Ag$_{2}$MgGeS$_{4}$ (Pmn2$_{1}$), Sb atom occupying a Ge lattice site (SbGe), 1 in every 4 substituted
functional: r2SCAN+D3(BJ)
substitution energy: 1.61 eV

Cu$_{4}$Sc$_{3}$Y (P4/mmm), Hf atom occupying a Sc lattice site (HfSc) (site 1 of 3), 1 in every 12 substituted
functional: TM
remark: doubtful: it includes the strain energy of another functional's geometry
substitution energy: 0.32 eV

wurtzite BP, Sb atom occupying a P lattice site (SbP), 1 in every 36 substituted
functional: GAM
substitution energy: 2.62 eV

Sc6SiS5 (C2/m), Ge substituting for Si, 1 in 4
functional: HSE06
remark: doubtful: it includes the strain energy of another functional's geometry
substitution energy: -0.16 eV

Zr$_{2}$Si (I4/mcm), W atom occupying a Zr lattice site (WZr), 1 in every 16 substituted
functional: LDA
remark: doubtful: it includes the strain energy of another functional's geometry
substitution energy: 0.96 eV

Cu$_{8}$Pt$_{3}$ (C2/m), Co atom occupying a Pt lattice site (CoPt) (next to 11 Cu and 1 Pt), 1 in every 9 substituted
functional: MACE-MPA-0 (machine-learned potential)
substitution energy: 1.09 eV

MoNb$_{2}$Ti (Fm-3m), W atom occupying a Nb lattice site (WNb), 1 in every 32 substituted
functional: rMS-RPBEl
remark: doubtful: it includes the strain energy of another functional's geometry
substitution energy: -0.04 eV

Pt7Cu (Fm-3m), Ga substituting for Cu, 1 in 4
functional: MACE-MPA-0 (machine-learned potential)
substitution energy: -1.19 eV

Ti$_{3}$O$_{4}$ (I4/mmm), N atom occupying an O lattice site (NO) (4-fold site), 1 in every 20 substituted
functional: r2SCAN
substitution energy: 2.24 eV

AlKRbF$_{5}$ (Pmmm), Sr atom occupying a K lattice site (SrK), 1 in every 4 substituted
functional: PBEsol+D3(BJ)
remark: doubtful: it includes the strain energy of another functional's geometry
substitution energy: 1.08 eV

La2Au4Ga3Si (C222), Cd substituting for Au (site 1 of 3), 1 in 12
functional: PBEsol
remark: doubtful: it relaxed to a cell whose proportions differ from the given one's by over 8%
substitution energy: 0.52 eV

WTiN (I4$_{1}$md), S atom occupying a N lattice site (SN), 1 in every 10 substituted
functional: r2SCAN
substitution energy: 2.86 eV

Ti5Si3 (P63/mcm), Sb substituting for Si, 1 in 18
functional: r2SCAN
substitution energy: 0.90 eV

Au$_{4}$MgBa$_{2}$Ge$_{3}$ (C222), In atom occupying a Ge lattice site (InGe) (5-fold site), 1 in every 9 substituted
functional: r2SCAN+SOC
remark: doubtful: it includes the strain energy of another functional's geometry
substitution energy: -0.23 eV

Hf3Fe2Ni (P4/mmm), Pt substituting for Ni, 1 in 4
functional: r2SCAN+rVV10
substitution energy: -1.23 eV

ZnAuHf$_{4}$C$_{2}$ (P-6m2), O atom occupying a C lattice site (OC), 1 in every 8 substituted
functional: HSE06
substitution energy: -2.92 eV